Simulation summary

At the PET-OMAD-S (machine-learned potential) level, C4 Mo1 W2 Zr1 (space group P2/m) shows a frequency of the lowest Γ-point optical mode (negative values denote imaginary frequencies) of -166.7 cm-1.
At the r²SCAN+SOC level, Ni1 Ru5 W2 (space group Amm2) (-1% biaxial strain in the (001) plane) shows an average DOS within approximately ±0.2 eV of the Fermi level of 0.623 states/eV per atom.